Computed values

* Ca4C3S [P-1, No. 2]: DFT (r2SCAN) states at the Fermi level 0.027 per eV per atom
* Ni6TiZr5 [C2/m, No. 12]: DFT (r2SCAN) states at the Fermi level 0.74 per eV per atom
* Zn2Sr2Ba [C2/c, No. 15]: DFT (r2SCAN) states at the Fermi level 0.64 per eV per atom
* Sr4ZnIn [P4/mmm]: DFT (r2SCAN) states at the Fermi level 0.54 per eV per atom
* La6SnO12 [P-1]: DFT (r2SCAN) states at the Fermi level 0.20 per eV per atom
* Heusler SnNiRh2: DFT (r2SCAN) states at the Fermi level 0.52 per eV per atom
* Mg2La3Ca2 [Cmmm, No. 65]: DFT (r2SCAN) states at the Fermi level 1.04 per eV per atom
* ZnHfCa [P4/nmm, No. 129]: DFT (r2SCAN) states at the Fermi level 0.68 per eV per atom
* VPd2Te6 [C2/m, No. 12]: r2SCAN+rVV10 states at the Fermi level 0.36 per eV per atom
* AgSr5 [C2/m, No. 12]: DFT (r2SCAN) states at the Fermi level 0.77 per eV per atom
* Mg2Ca5Sr4 [P2/m, No. 10]: DFT (r2SCAN) states at the Fermi level 0.70 per eV per atom
* CrAs2F [P-1, No. 2]: DFT (r2SCAN) states at the Fermi level 0.20 per eV per atom